First-principles data

1. Ga19Sn2P15Sb6 (space group Cm), far pair: r²SCAN a-axis lattice constant 7.010 Å, lattice parameter b 12.13 Å, lattice parameter c 23.08 Å, minimum distance between the two tin atoms 6.534 Å
2. BaIrRhP2 (space group I-4m2), (100) facet, 7.8 Å thin film: HSE06 theoretical band gap 0.00 eV
3. PtAgF4 (space group Fmmm), rhodium replacing platinum (Rh_Pt), 1/4 substitution: r²SCAN (remark: doubtful: it includes the strain energy of another functional's geometry) substitution energy -1.25 eV
4. CoNi3Si8 (space group Fmmm), antimony replacing silicon (Sb_Si), 1/16 substitution: r²SCAN electronic density of states near the Fermi level (within about 0.4 eV) 0.224 states/eV per atom
5. Be6NiZn (space group R-3m): HSE06 electronic density of states near the Fermi level (within about 0.2 eV) 0.158 states/eV per atom
6. Zr3PdNiCuAl3 (space group P-6), neutral aluminum-site vacancy (V_Al), supercell size: 27 atoms: r²SCAN electronic density of states near the Fermi level (within about 0.4 eV) 0.642 states/eV per atom
7. Sc4IrZn3 (space group P4/mmm), neutral iridium-site vacancy (V_Ir), 32-atom cell, chemical potentials of the pure elements: r²SCAN defect formation energy 3.03 eV
8. CdHgZn2Te4 (space group P-4m2): Stillinger-Weber (force field) stiffness matrix element C44 19.59 GPa, VRH Poisson's ratio 0.329
9. Hf4S3Se4Te (space group Pm), neutral Li interstitial, 24-atom cell, from the pure elements: rVV10 defect formation energy -1.43 eV
10. Cr2Rh3 (space group I4/mmm), (101) surface, 7.8 Å film: PBEsol (remark: doubtful) surface energy 2.98 J m-2
11. YNbN2O (space group Pmc21), (010) facet, 18.5 Å thin film: r²SCAN surface energy 0.97 J m-2
12. YWO4 (space group C2/c): PBEsol electronic density of states near the Fermi level (within about 0.4 eV) 0.458 states/eV per atom
13. D019 Mg3Y, neutral hydrogen interstitial (H_i), Mg-rich limit, 24-atom supercell: rSCAN (remark: doubtful: it includes the strain energy of another functional's geometry) defect formation energy -0.55 eV
14. CaLa3Pt2Si2 (space group Pm): PBEsol aggregate compressional wave velocity V_P 3.684 km/s, transverse wave speed c_T in a polycrystalline solid 1.709 km/s, Debye temperature from elastic constants 197.1 K
15. orthorhombic SrCuO2, rubidium replacing strontium (Rb_Sr), 1/8 substitution: MACE-MPA-0 (machine-learned potential) substitution energy 3.34 eV
16. Mg2Ga2S2Se3 (space group P-3m1), sheet, 2 layers: HSE06+D3 average electron effective mass 0.15 m_e
17. AgCu9 (space group Pmmm), (110) facet, 8.3 Å thin film: MACE-MPA-0 (machine-learned potential) surface energy 1.10 J m-2
18. K2NaIrH6 (space group Fm-3m), (110) facet, 5.7 Å thin film: HSE06 electron affinity 1.54 eV
19. V3Co (space group Pm-3n), Au substituting for Co, 1 in 8: AM05 electronic density of states near the Fermi level (within about 0.4 eV) 1.181 states/eV per atom
20. TaFe4Au (space group F-43m), cadmium replacing gold (Cd_Au), 1/4 substitution: r²SCAN electronic density of states near the Fermi level (within about 0.4 eV) 0.719 states/eV per atom, spin polarization near the Fermi level -35.62 %, net μ_spin per cell 34.92 Bohr magnetons, highest spin magnetic moment among all atomic sites 2.529 Bohr magnetons
21. Cs2SrCdCl6 (space group Fm-3m): r²SCAN a-axis lattice constant 10.91 Å
22. Ge2SeO3 (space group P21): PBEsol formation energy per atom -1.27 eV/atom
23. SrCuCrAs2 (space group I-4m2), barium replacing strontium (Ba_Sr), 1/5 substitution: r²SCAN substitution energy -0.16 eV
24. InAl2P2Sb (space group Cm), N substituting for P (next to 3 Al and 1 In), 1 in 12: SCAN+rVV10 (remark: doubtful: it includes the strain energy of another functional's geometry) substitution energy 0.37 eV
25. MgCuP (space group P63mc): r2SCAN+D3(BJ)-ATM formation energy per atom -0.48 eV/atom
26. LiNbO3-type ZnSnO3 (space group R3c), Ir substituting for Sn, 1 in 8: LDA net μ_spin per cell 0.999 Bohr magnetons, highest spin magnetic moment among all atomic sites 0.601 Bohr magnetons
27. Nb3N (space group Pnma), (100) surface, 5.5 Å film: PBEsol electronic density of states near the Fermi level (within about 0.2 eV) 0.628 states/eV per atom
28. Fr3Bi (space group Fm-3m), (110) surface, 9.9 Å film: BEEF-vdW (remark: doubtful) electronic density of states near the Fermi level (within about 0.2 eV) 0.853 states/eV per atom
29. Mg2La3Au3Sn (space group Amm2), (010) surface, 13.1 Å film: HSE06 (remark: doubtful: it includes the strain energy of another functional's geometry) surface energy 1.12 J m-2
30. IrNiSe4 (space group C2/m), two-dimensional crystal, 1L nanosheet: rev-vdW-DF2 electronic density of states near the Fermi level (within about 0.2 eV) 0.596 states/eV per atom
31. ZrNb2Te6 (space group C2/m), two-dimensional crystal, 2-layer stack: HSE06+D3(BJ) (remark: doubtful: the cells may differ in a second way, such as a distortion that only some of them made, so their differences needn't come from the stated change) electronic density of states near the Fermi level (within about 0.2 eV) 0.512 states/eV per atom
32. CuGaAl (space group P4/nmm), neutral gallium-site vacancy (V_Ga), supercell size: 24 atoms: MGGAC electronic density of states near the Fermi level (within about 0.4 eV) 0.321 states/eV per atom